Calculated properties

* BaMoS3 [P63/mmc], -1.6% biaxial strain in the (11-20) plane: DFT (PBEsol) net spin moment 0.25 μB per atom
* orthorhombic Al7Co3Ti6 [Pmm2], 15 GPa: DFT (PBE) net spin moment 0.00 μB per atom
* barium monoferrite (Fe2BaS4): DFT (LDA) net spin moment 0.00 μB per atom
* rhombohedral IrFe2OsTa4 [R-3m], -3.6% uniaxial deformation along [0001]: PW91 net spin moment 0.45 μB per atom
* rhombohedral ZnCoO3 [R-3], -1% uniaxial deformation along [0001]: DFT (PBEsol) net spin moment 0.20 μB per atom
* rhombohedral Os2LiK2O6 [R-3]: DFT (r2SCAN) net spin moment 0.10 μB per atom
* tetragonal VHfN2 [P4/mmm]: DFT (r2SCAN) net spin moment 0.53 μB per atom
* rhombohedral CrNaK3Cl6 [R-3m], 4 GPa: DFT (LDA) net spin moment 0.36 μB per atom
* monoclinic CoCl2 (cobalt dichloride) [C2/m], in the MnCl2 lattice: rev-vdW-DF2 net spin moment 0.00 μB per atom
* hexagonal Co2PI [P-6m2], in the Fe2PI lattice: PW91 net spin moment 0.42 μB per atom
* CoMnO3 [R-3], -3% uniaxial strain along [0001]: DFT (PBEsol) net spin moment 0.00 μB per atom [lab value: unstrained CoMnO3 (ilmenite, R-3): saturation moment per atom 0.144 μB (extrapolated to 0 K and infinite field)]
* tetragonal FeSrO2 [P4/mmm], (001) in-plane biaxial strain of +0.8%: DFT (PBE) net spin moment 0.75 μB per atom
* Fe2RhCo [Cmmm], +1.5% biaxial strain in the (100) plane: DFT (PBE) net spin moment 2.14 μB per atom
* rhombohedral MnS (manganese monosulfide) [R-3m]: DFT (PBE) net spin moment 0.00 μB per atom
* tetragonal AlCu2Co2 [I4/mmm]: DFT (PBE) net spin moment 0.27 μB per atom
* VMoSe3S [P3m1]: r2SCAN+rVV10 net spin moment 0.16 μB per atom
* Sc2FeIr5B2 [P4/mbm]: DFT (PBE) net spin moment 0.43 μB per atom
* Ta2CrN3 [P-62m], at 6 GPa: LAK net spin moment 0.28 μB per atom
* trigonal CrNbHfN3 [P3m1], uniaxial [0001] strain of +2%, laterally clamped: DFT (PBEsol) net spin moment 0.38 μB per atom
* cubic Co2Mo [Fd-3m], in the TiCo2 lattice: DFT (PBEsol) net spin moment 0.42 μB per atom
* BaCaRu2O6 [I-42m]: hybrid DFT (HSE06) net spin moment 0.40 μB per atom
* Cs2MnNiI6 [P-3m1]: DFT (PBEsol) net spin moment 0.30 μB per atom
* orthorhombic NbRuO4 [Cmmm], in the VNbO4 lattice: DFT (PBEsol) net spin moment 0.14 μB per atom
* TaReS2Se2 [P-6m2]: rev-vdW-DF2 net spin moment 0.06 μB per atom